Simulation summary

compound; symmetry; case; functional; result
CrRu2Sn intermetallic; R-3m; substitutional Cd on the Sn site (Cd_Sn), 1 in 8; r²SCAN; "lattice parameter along the a axis 4.378 Å; unit-cell parameter c 10.71 Å; average nearest-neighbor distance at the 8-coordinate dopant site 2.705 Å; change in average atomic volume 0.010 %"
copper chromium sulfide (Cu2CrS4); -; 2D slab; HSE; "calculated width of the largest electronic gap close to EF 1.265 eV; calculated electronic gap between occupied and empty levels 1.265 eV"